When an In atom (bonded to 5 O at 2.12 to 2.46 Å) in amorphous oxide with a metal composition of In:Ga:Zn = 1:1:4 (melt-quench model no. 1, without defects) is calculated with DFT-r2SCAN (remark: such values missed their lab check, which had only other elements; a learned potential made the glass), the QCC C_Q for In-115 is -198 MHz and the quadrupolar asymmetry parameter ηQ is 0.52.
When an In atom (bonded to 6 O; to 5 O without the defect; 3.12 Å from the defect) at interstitial H (charge -1; as a hydroxyl; nearest metals Zn at 2.2 Å, Ga at 2.2 Å, Ga at 2.6 Å, Zn at 2.8 Å and In at 3.1 Å) in InGaZnO₄ with an amorphous structure is calculated with HSE06 on r2SCAN geometries (remark: such values missed their lab check, which had only other elements; a learned potential made the glass; metals trap two of the electrons, and in HSE06 such forms are almost never as stable as charge +1; includes a lasting rearrangement of the glass), the QCC C_Q for In-115 is -362 MHz.
When an In atom (bonded to 6 O; 2.99 Å from the defect) at interstitial H (charge -1; as a hydroxyl; nearest metals In at 2.5 Å, In at 2.7 Å, Zn at 2.7 Å, In at 2.8 Å and Ga at 3.0 Å) in amorphous oxide with a metal composition of In:Ga:Zn = 2:1:1 is calculated with LAK on r2SCAN geometries (remark: such values missed their lab check, which had only other elements; a learned potential made the glass; metals trap two of the electrons, and in HSE06 such forms are almost never as stable as charge +1; includes a lasting rearrangement of the glass), the QCC C_Q for In-115 is 94 MHz.
When an In atom (bonded to 5 O; to 6 O without the defect; 3.14 Å from the defect) at an O vacancy (charge +2; the missing O was bonded to 2 In and 2 Zn; nearest metals Zn at 2.2 Å, Zn at 2.7 Å, In at 2.9 Å, Ga at 3.1 Å and Ga at 3.1 Å) in amorphous oxide with a metal composition of In:Ga:Zn = 3:1:1 is calculated with HSE06 on r2SCAN geometries (remark: such values missed their lab check, which had only other elements; a learned potential made the glass), the QCC C_Q for In-115 is 250 MHz.
When an In atom (bonded to 5 O; to 6 O without the defect; 2.88 Å from the defect) at an O vacancy holding one H (charge +1; as H on metal; the missing O was bonded to 4 In; nearest metals In at 1.9 Å, In at 2.2 Å, In at 2.5 Å, Zn at 2.9 Å and In at 2.9 Å) in a-In-Zn-O (cation ratio In:Zn = 1:2) is calculated with DFT-r2SCAN (remark: such values missed their lab check, which had only other elements; a learned potential made the glass), the QCC C_Q for In-115 is 230 MHz and the quadrupolar asymmetry parameter ηQ is 0.46.
We ran DFT-r2SCAN on an In atom (bonded to 5 O; 3.61 Å from the defect) at an O vacancy holding one H (charge +1; as H on metal; the missing O was bonded to 1 In and 2 Ga; nearest metals Ga at 1.8 Å, Ga at 2.2 Å, In at 2.5 Å, Ga at 2.8 Å and In at 3.6 Å) in a-In-Ga-O (cation ratio In:Ga = 1:1) (remark: such values missed their lab check, which had only other elements; a learned potential made the glass) and found that its QCC C_Q for In-115 is 165 MHz and its quadrupolar asymmetry parameter ηQ is 0.87.
When an In atom (with a share of the trapped electrons; neighbours O at 2.13, 2.13, 2.27, 2.48 and 2.59 Å; nearest metal Zn at 2.86 Å; 4.5 Å from the defect) at interstitial H (charge -1; as a hydroxyl; nearest metals Zn at 2.4 Å, Ga at 2.5 Å, Ga at 2.6 Å, In at 2.8 Å and Ga at 2.8 Å) in amorphous In-Ga-Zn oxide (In:Ga:Zn = 2:1:2) is calculated with LAK on r2SCAN geometries (remark: such values missed their lab check, which had only other elements; a learned potential made the glass; the structure isn't a minimum in HSE06; it may ionize in a larger cell; metals trap two of the electrons, and in HSE06 such forms are almost never as stable as charge +1; includes a lasting rearrangement of the glass; the sign means little, as η is near 1), the QCC C_Q for In-115 is -207 MHz and the quadrupolar asymmetry parameter ηQ is 0.91.
When an In atom (bonded to 6 O; to 5 O without the defect; 2.57 Å from the defect) at interstitial H (charge +1; as a hydroxyl; nearest metals Zn at 2.3 Å, In at 2.6 Å, In at 2.6 Å, Zn at 2.6 Å and In at 3.0 Å) in amorphous oxide with a metal composition of In:Ga:Zn = 4:2:3 is calculated with HSE06 on r2SCAN geometries (remark: such values missed their lab check, which had only other elements; a learned potential made the glass; the structure isn't a minimum in HSE06; includes a lasting rearrangement of the glass), the QCC C_Q for In-115 is 332 MHz.
We ran LAK on r2SCAN geometries on an In atom (with a share of the trapped electrons; neighbours O at 2.08, 2.15, 2.25 and 2.36 Å; nearest metal In at 2.91 Å; 1.89 Å from the defect) at an O vacancy (charge 0; the missing O was bonded to 2 In, 1 Ga and 1 Zn; nearest metals In at 1.8 Å, In at 1.9 Å, Ga at 2.2 Å, Zn at 2.5 Å and Ga at 3.6 Å) in amorphous oxide with a metal composition of In:Ga:Zn = 1:3:2 (remark: such values missed their lab check, which had only other elements; a learned potential made the glass) and found that its QCC C_Q for In-115 is -245 MHz and its quadrupolar asymmetry parameter ηQ is 0.59.
When an In atom (bonded to 6 O; 3.31 Å from the defect) at an O vacancy holding two H (charge +2; as one H on metal and a hydroxyl; the missing O was bonded to 3 In; nearest metals In at 1.8 Å, In at 2.2 Å, In at 2.3 Å, In at 3.7 Å and In at 3.7 Å) in a-In-Ga-O (cation ratio In:Ga = 3:1) is calculated with LAK on r2SCAN geometries (remark: such values missed their lab check, which had only other elements; a learned potential made the glass), the QCC C_Q for In-115 is 160 MHz.
We ran r2SCAN with semicore states on an In atom (bonded to 6 O at 2.12 to 2.48 Å) in amorphous In-Ga-Zn oxide (In:Ga:Zn = 1:1:2) (defect-free, quenched sample 2) (remark: such values missed their lab check, which had only other elements; a learned potential made the glass) and found that its QCC C_Q for In-115 is -119 MHz.
We ran DFT-r2SCAN on an In atom (bonded to 6 O; to 5 O without the defect; 3.57 Å from the defect) at interstitial H (charge -1; as H on metal; nearest metals In at 1.8 Å, In at 2.1 Å, Ga at 3.3 Å, Zn at 3.4 Å and In at 3.6 Å) in amorphous oxide with a metal composition of In:Ga:Zn = 2:2:1 (remark: such values missed their lab check, which had only other elements; a learned potential made the glass; usually not the lowest form at this charge) and found that its QCC C_Q for In-115 is -311 MHz and its quadrupolar asymmetry parameter ηQ is 0.40.
We ran DFT-r2SCAN on an In atom (bonded to 6 O at 2.07 to 2.41 Å) in amorphous oxide with a metal composition of In:Ga:Zn = 3:2:1 (melt-quench model no. 2, without defects) (remark: such values missed their lab check, which had only other elements; a learned potential made the glass) and found that its QCC C_Q for In-115 is 272 MHz and its quadrupolar asymmetry parameter ηQ is 0.83.
When an In atom (bonded to 5 O; 3.68 Å from the defect) at an O vacancy (charge +2; the missing O was bonded to 1 In and 2 Zn; nearest metals Zn at 2.2 Å, In at 2.6 Å, Zn at 2.9 Å, Zn at 3.2 Å and In at 3.2 Å) in amorphous oxide with a metal composition of In:Ga:Zn = 3:1:2 is calculated with HSE06 on r2SCAN geometries (remark: such values missed their lab check, which had only other elements; a learned potential made the glass), the QCC C_Q for In-115 is 352 MHz.
We ran LAK on r2SCAN geometries on an In atom (with a share of the trapped electrons; neighbours O at 2.16, 2.17, 2.26 and 2.28 Å; nearest metal In at 2.93 Å; 3.53 Å from the defect) at interstitial H (charge -1; as a hydroxyl; nearest metals In at 2.6 Å, In at 2.7 Å, In at 3.0 Å, In at 3.2 Å and In at 3.2 Å) in amorphous In2O3 (remark: such values missed their lab check, which had only other elements; a learned potential made the glass; it may ionize in a larger cell; metals trap two of the electrons, and in HSE06 such forms are almost never as stable as charge +1; includes a lasting rearrangement of the glass) and found that its QCC C_Q for In-115 is 206 MHz and its quadrupolar asymmetry parameter ηQ is 0.61.
We ran LAK on r2SCAN geometries on an In atom (bonded to 5 O; 3.28 Å from the defect) at interstitial H (charge -1; as H on metal; nearest metals Ga at 1.6 Å, Ga at 1.7 Å, Ga at 2.9 Å, Ga at 3.1 Å and Ga at 3.2 Å) in amorphous oxide with a metal composition of In:Ga:Zn = 1:4:1 (remark: such values missed their lab check, which had only other elements; a learned potential made the glass; usually not the lowest form at this charge) and found that its QCC C_Q for In-115 is -220 MHz.
When an In atom (bonded to 6 O; 3.39 Å from the defect) at interstitial H (charge +1; as a hydroxyl; nearest metals In at 2.5 Å, In at 2.6 Å, Zn at 2.8 Å, In at 3.1 Å and Ga at 3.3 Å) in amorphous oxide with a metal composition of In:Ga:Zn = 10:1:1 is calculated with HSE06 on r2SCAN geometries (remark: such values missed their lab check, which had only other elements; a learned potential made the glass), the QCC C_Q for In-115 is 192 MHz.
When an In atom (bonded to 5 O; 3.40 Å from the defect) at interstitial H (charge -1; as H on metal; nearest metals In at 1.9 Å, In at 2.3 Å, Zn at 2.6 Å, Zn at 2.9 Å and In at 3.2 Å) in a-In-Zn-O (cation ratio In:Zn = 5:1) is calculated with DFT-r2SCAN (remark: such values missed their lab check, which had only other elements; a learned potential made the glass; usually not the lowest form at this charge), the QCC C_Q for In-115 is -201 MHz and the quadrupolar asymmetry parameter ηQ is 0.86.
When an In atom (bonded to 5 O; to 6 O without the defect; 2.61 Å from the defect) at an O vacancy (charge 0; the missing O was bonded to 2 In and 3 Zn; nearest metals Zn at 1.7 Å, In at 2.0 Å, Zn at 2.2 Å, Zn at 2.6 Å and In at 2.6 Å) in a-In-Zn-O (cation ratio In:Zn = 1:1) is calculated with LAK on r2SCAN geometries (remark: such values missed their lab check, which had only other elements; a learned potential made the glass), the QCC C_Q for In-115 is 147 MHz.
When an In atom (bonded to 6 O; to 7 O without the defect; 2.39 Å from the defect) at an O vacancy (charge +2; the missing O was bonded to 3 In and 1 Ga; nearest metals Ga at 2.1 Å, In at 2.4 Å, In at 2.6 Å, Ga at 3.2 Å and In at 3.3 Å) in a-In-Ga-O (cation ratio In:Ga = 2:1) is calculated with DFT-r2SCAN (remark: such values missed their lab check, which had only other elements; a learned potential made the glass), the QCC C_Q for In-115 is 203 MHz and the quadrupolar asymmetry parameter ηQ is 0.79.